1. ZnCaGe in No. 62: r2SCAN states at the Fermi level per eV per atom of its element (Ca 3d) 0.13, states at the Fermi level per eV per atom of its element (Zn 3d) 0.004, states at the Fermi level per eV per atom of its element (Ge 4s) 0.007, states at the Fermi level per eV per atom of its element (Ge 4p) 0.12
2. Ag₄Te₃S₈ in No. 166: r2SCAN energy of formation 0.05 eV per atom
3. RuMoP₂ in No. 194: r2SCAN volume 14.3 Å³ per atom
4. C₈H₁₀N₄Se₂ in No. 15: r²SCAN+rVV10 electrons per atom (filled shells, C 2p) 2.7, band centre from the valence band top (filled shells, C 2p) -5.34 eV, electrons per atom (filled shells, H 1s) 0.6, band centre from the valence band top (filled shells, H 1s) -6.11 eV, electrons per atom (filled shells, N 2p) 3.3, band centre from the valence band top (filled shells, N 2p) -4.69 eV
5. cubic AgCs₂SbBr₆: HSE06 calculated least direct gap 2.67 eV, calculated band gap with spin-orbit coupling 1.44 eV, calculated least direct gap with spin-orbit coupling 2.61 eV [expt.: band gap 1.64 eV (double perovskite, indirect)]
6. Cu15ZnAl4 in P4/mmm: r2SCAN energy of formation -0.17 eV per atom
7. Sr3Au8 in Immm: r2SCAN unscreened plasma energy of free electrons 4.00 eV, least unscreened plasma energy over polarisations 3.16 eV, lowest plasmon 7.69 eV, plasmonic quality −ε1/ε2 at 633 nm 0.68, sunlight absorbed by an opaque piece 43 %, daylight through a 10 nm film 47 %
8. (ClO2)BF4 in Cc: HSE06 calculated least direct gap 4.06 eV, calculated band gap with spin-orbit coupling 4.06 eV